Simulation summary

With r2SCAN, we obtain for Fe$_3$Zn in No. 225 a density of states within about 0.2 eV of the Fermi level of 0.420 states/eV per atom, a mean Fermi velocity of 4.855 10⁵ m/s, a spin polarisation near the Fermi level of -26.15 % and a largest spin moment on one atom of 2.872 μB.

Calculations on GdNiO$_2$ in No. 123 with PBEsol yield a density of states within about 0.2 eV of the Fermi level of 0.370 states/eV per atom, a mean Fermi velocity of 4.175 10⁵ m/s, a spin polarisation near the Fermi level of -11.11 %, a shear modulus (Hill average) of 80.64 GPa, a Young's modulus (Hill average) of 210.3 GPa and an elastic constant C11 of 386.3 GPa.

With LDA, we obtain for CoNi$_3$Ge$_2$Si$_2$ in No. 38 a density of states within about 0.2 eV of the Fermi level of 0.217 states/eV per atom.

With rev-vdW-DF2, we obtain for BaTiP2 in R-3m a density of states within about 0.2 eV of the Fermi level of 0.261 states/eV per atom and a mean Fermi velocity of 4.870 10⁵ m/s.

With HSE06, we obtain for Hf$_4$SiC$_5$ in No. 160 a density of states within about 0.2 eV of the Fermi level of 0.354 states/eV per atom.

Calculations on B2 CoFe in No. 221 with LDA yield a density of states within about 0.2 eV of the Fermi level of 0.925 states/eV per atom, a mean Fermi velocity of 3.243 10⁵ m/s, a spin polarisation near the Fermi level of -66.38 %, a largest spin moment on one atom of 2.588 μB, a magnetocrystalline anisotropy (positive for an easy axis) of 0.000 meV/atom and a magnetocrystalline anisotropy per volume (positive for an easy axis) of 0.000 MJ/m³. Experiment gives CoFe (Pm-3m) an ordered moment of 2.9 μB (for Fe). Experiment gives Fe0.5Co0.5 (alloy) a magnetic anisotropy constant of -0.0068 MJ/m³ (293 K, K1; composition in %).

Calculations on IrRuZnGa in No. 216 with r2SCAN yield a density of states within about 0.2 eV of the Fermi level of 0.883 states/eV per atom and a mean Fermi velocity of 4.587 10⁵ m/s.

With PBEsol, we obtain for Sr$_2$W$_2$N$_5$ in No. 12 a density of states within about 0.2 eV of the Fermi level of 0.181 states/eV per atom.

Calculations on BaSrZn$_2$Sn$_2$ in No. 164 with HSE06 yield a density of states within about 0.2 eV of the Fermi level of 0.136 states/eV per atom.

With LDA, we obtain for CdWN2 in P63/mmc a density of states within about 0.2 eV of the Fermi level of 0.115 states/eV per atom.

Calculations on AuAg4 in I4/mmm with r2SCAN yield a density of states within about 0.2 eV of the Fermi level of 0.239 states/eV per atom, a shear modulus (Hill average) of 29.88 GPa, a Young's modulus (Hill average) of 82.36 GPa, an elastic constant C11 of 166.7 GPa, an elastic constant C12 of 71.60 GPa and an elastic constant C13 of 99.89 GPa.

Calculations on CaCuPH in P63mc with r2SCAN yield a density of states within about 0.2 eV of the Fermi level of 0.398 states/eV per atom.